Crystal, Symmetry, System, Theory, Theoretical min. direct gap [eV]
MgBi₂O₄, "C2/m, #12", under 3 GPa, LAK, 2.794